Relaxed structures from a DFT study of interstitial H in amorphous In-Si oxide (In:Si = 14:1)

They can include metastable forms and reference structures, such as a clean host or a free molecule. Learned potentials proposed many of the starting structures, and made any amorphous part.

A periodic cell (HIn56O92Si4, charge -1), relaxed in r2SCAN:
153
Lattice="12.5592 0 0 0 12.5592 0 0 0 12.5592" pbc="T T T"
In 2.568 6.691 0.039
O 4.846 1.003 0.189
O 6.263 4.357 0.175
In 11.33 6.468 0.344
In 8.483 4.148 0.442
In 5.279 8.875 0.447
O 7.462 9.261 0.403
O 7.668 1.989 0.524
In 9.015 0.235 0.6
O 10.187 8.212 0.644
O 6.086 6.942 0.963
In 8.236 7.343 1.119
O 3.282 8.348 1.075
In 1.405 3.929 1.392
O 6.905 12.116 1.395
O 9.595 5.686 1.487
O 9.468 10.841 1.47
O 0.164 11.44 1.529
O 2.429 1.917 1.612
O 12.283 2.453 1.591
O 3.162 5.384 1.643
In 1.951 9.888 1.574
In 11.271 9.878 1.632
In 4.77 12.052 1.719
O 0.212 5.941 1.861
In 5.468 5.184 1.972
O 2.747 11.718 2.158
O 0.302 8.614 2.339
O 5.391 9.94 2.367
In 7.555 10.245 2.377
In 0.882 0.642 2.479
O 8.918 3.362 2.476
In 7.282 1.844 2.629
O 9.279 0.837 2.671
O 5.482 3.24 2.866
Si 0 7.109 2.966
In 10.757 2.391 3.056
O 8.221 8.268 3.1
In 3.566 2.29 3.413
O 7.201 5.311 3.448
O 1.885 3.909 3.488
O 4.902 6.506 3.517
O 11.041 7.125 3.486
O 4.763 0.465 3.589
In 9.368 5.131 3.618
In 2.973 5.748 3.831
In 4.573 8.595 3.776
O 2.714 9.511 3.775
O 11.822 0.794 4.008
O 10.961 10.378 3.968
O 11.192 4.122 4.169
O 1.037 6.723 4.186
O 7.817 11.185 4.223
In 9.676 12.104 4.23
O 2.071 0.935 4.306
In 3.026 11.592 4.295
In 9.811 8.411 4.537
O 7.124 1.761 4.747
In 6.941 6.896 4.783
O 0.9 11.133 4.752
In 6.344 3.81 4.985
In 0.495 4.499 5.059
O 6.146 8.743 5.096
Si 12.088 10.418 5.175
O 4.428 2.749 5.321
O 9.034 6.592 5.282
O 3.463 7.429 5.325
In 1.748 8.489 5.389
O 8.496 4.05 5.503
In 5.506 0.721 5.696
O 12.307 8.892 5.69
In 0.532 0.673 5.811
O 4.397 11.42 5.828
O 9.734 0.643 5.943
O 2.572 4.892 5.851
O 9.332 9.648 6.079
In 7.212 10.276 6.053
O 0.903 2.732 6.171
O 5.952 5.596 6.261
In 8.526 2.199 6.509
O 11.699 11.307 6.516
In 9.781 5.242 6.816
In 3.011 3.016 6.892
O 12.034 5.233 6.866
In 3.914 6.132 6.907
O 6.803 12.105 7.071
O 6.602 2.858 7.25
O 2.264 9.579 7.253
O 1.746 12.289 7.412
O 4.202 1.187 7.504
O 10.197 3.225 7.518
O 1.811 7.125 7.704
O 7.307 8.963 7.715
In 10.442 0.076 7.817
In 3.772 11.582 7.84
In 12.287 3.264 7.906
O 12.162 1.139 7.993
O 10.198 7.068 8.023
In 0.51 10.567 8.008
O 4.2 7.899 8.131
In 9.431 9.061 8.105
In 6.516 4.766 8.25
In 12.329 6.85 8.247
O 4.189 4.473 8.25
Si 2.658 8.37 8.327
O 8.833 1.254 8.62
O 8.635 4.97 8.617
O 1.811 2.899 8.744
O 9.507 11.064 8.7
In 5.426 2.055 8.927
O 12.167 8.856 8.909
In 7.681 12.072 9.045
In 5.954 8.469 9.158
In 1.306 0.829 9.321
O 6.609 6.465 9.442
In 9.128 3.114 9.565
O 0.735 5.495 9.717
O 2.328 8.885 9.822
O 0.356 11.487 9.824
O 11.575 3.544 9.893
O 6.928 3.367 9.973
In 8.917 6.571 9.956
O 6.569 10.445 9.995
In 2.847 4.305 10.096
O 6.322 0.67 10.212
O 8.846 8.651 10.159
H 7.351 9.932 10.284
O 3.012 0.255 10.424
O 4.286 2.764 10.574
Si 12.044 4.949 10.6
O 10.928 6.152 10.662
In 3.259 10.755 10.677
In 0.384 9.028 10.889
O 3.776 5.858 11.141
O 5.262 8.171 11.073
O 0.742 1.275 11.431
In 5.907 6.139 11.449
O 8.392 11.714 11.42
O 9.648 3.214 11.579
In 6.052 2.49 11.778
O 8.125 6.081 11.829
In 6.32 11.868 11.793
In 9.281 9.809 11.86
O 11.402 10.099 11.921
In 12.518 11.906 11.922
In 2.924 1.684 12.017
In 11.616 2.455 12.045
O 2.105 3.647 11.993
O 1.645 10.38 12.037
O 0.635 7.354 12.082
O 12.185 4.566 12.191
O 10.836 0.568 12.306
O 4.615 10.814 12.325

A periodic cell (HIn56O92Si4, charge -1), relaxed in HSE06:
153
Lattice="12.5592 0 0 0 12.5592 0 0 0 12.5592" pbc="T T T"
In 2.563 6.687 0.04
O 4.804 1.055 0.227
O 6.272 4.347 0.194
In 11.331 6.469 0.344
In 8.482 4.162 0.429
In 5.277 8.868 0.438
O 7.479 9.248 0.386
In 8.999 0.216 0.639
O 7.657 1.98 0.575
O 10.196 8.213 0.638
O 6.087 6.937 0.968
O 3.271 8.367 1.022
In 8.24 7.347 1.109
O 6.905 12.034 1.308
In 1.413 3.928 1.402
O 9.577 5.696 1.486
In 1.965 9.909 1.536
O 9.482 10.837 1.52
O 0.188 11.455 1.524
O 2.404 1.925 1.63
O 12.277 2.477 1.608
O 3.146 5.396 1.644
In 11.287 9.897 1.626
In 4.801 12.069 1.679
O 0.203 5.963 1.85
In 5.469 5.194 1.986
O 2.79 11.706 2.127
O 0.315 8.638 2.31
O 5.399 9.91 2.348
In 7.555 10.22 2.363
In 0.865 0.658 2.481
O 8.945 3.385 2.473
O 9.26 0.86 2.706
In 7.317 1.951 2.669
O 5.471 3.264 2.893
Si 0.012 7.137 2.95
In 10.767 2.397 3.072
O 8.231 8.261 3.081
In 3.572 2.277 3.41
O 1.88 3.926 3.493
O 7.185 5.304 3.48
O 4.875 6.505 3.516
O 11.059 7.163 3.474
O 4.768 0.46 3.568
In 9.358 5.134 3.623
In 2.958 5.755 3.836
In 4.584 8.587 3.772
O 2.741 9.521 3.767
O 11.838 0.822 4.019
O 10.965 10.405 3.991
O 11.187 4.132 4.173
O 1.053 6.754 4.161
O 7.818 11.147 4.212
In 9.65 12.095 4.228
O 2.072 0.929 4.283
In 3.035 11.6 4.253
In 9.804 8.411 4.508
O 7.1 1.782 4.763
In 6.941 6.872 4.817
O 0.909 11.148 4.77
In 6.315 3.812 5.029
In 0.495 4.487 5.062
O 6.159 8.721 5.08
Si 12.097 10.43 5.186
O 4.41 2.731 5.329
O 9.042 6.587 5.271
O 3.455 7.439 5.332
In 1.764 8.526 5.365
O 8.48 4.06 5.518
In 5.488 0.717 5.688
O 12.333 8.903 5.675
In 0.56 0.68 5.809
O 2.574 4.897 5.85
O 4.343 11.465 5.829
O 9.699 0.633 5.937
In 7.225 10.243 6.042
O 9.321 9.604 6.066
O 0.917 2.737 6.183
O 5.934 5.59 6.28
In 8.53 2.215 6.509
O 11.707 11.294 6.538
In 9.774 5.247 6.827
In 3.017 3.032 6.914
O 12.034 5.229 6.861
In 3.887 6.148 6.918
O 6.783 12.068 7.034
O 6.606 2.859 7.278
O 2.24 9.574 7.254
O 1.728 12.308 7.432
O 4.22 1.205 7.527
O 10.185 3.24 7.513
O 1.834 7.114 7.747
O 7.3 8.917 7.7
In 10.443 0.076 7.796
In 3.749 11.611 7.838
In 12.277 3.274 7.906
O 12.144 1.159 7.973
O 10.214 7.062 8.03
In 0.512 10.573 8.028
O 4.202 7.923 8.125
In 9.413 9.04 8.086
In 12.346 6.848 8.24
O 4.173 4.491 8.255
In 6.501 4.747 8.272
Si 2.659 8.386 8.334
O 8.836 1.252 8.607
O 8.622 4.968 8.631
O 9.478 11.059 8.628
O 1.802 2.914 8.755
O 12.214 8.844 8.928
In 5.445 2.022 8.963
In 7.671 12.072 8.979
In 5.952 8.443 9.156
In 1.267 0.851 9.33
O 6.591 6.438 9.453
In 9.121 3.107 9.565
O 0.673 5.495 9.707
O 2.348 8.917 9.824
O 0.283 11.536 9.807
O 11.528 3.548 9.879
O 6.934 3.319 9.995
In 8.907 6.565 9.964
O 6.677 10.393 9.955
In 2.867 4.285 10.114
O 8.87 8.644 10.145
O 6.328 0.599 10.219
H 7.482 9.871 10.156
O 2.952 0.286 10.45
O 4.306 2.758 10.582
Si 12.001 4.941 10.6
O 10.881 6.133 10.708
In 3.265 10.802 10.659
In 0.409 9.025 10.9
O 5.299 8.157 11.076
O 3.774 5.846 11.157
O 0.695 1.293 11.431
O 8.475 11.688 11.434
In 5.902 6.133 11.465
O 9.626 3.196 11.583
In 6.412 11.736 11.747
In 6.049 2.462 11.818
O 8.108 6.081 11.828
In 9.308 9.785 11.859
O 11.422 10.097 11.933
In 12.496 11.921 11.914
In 2.91 1.692 12.032
O 2.114 3.645 12.005
O 1.644 10.41 12.008
In 11.59 2.455 12.074
O 0.642 7.344 12.068
O 12.17 4.55 12.182
O 4.647 10.814 12.273
O 10.836 0.576 12.402
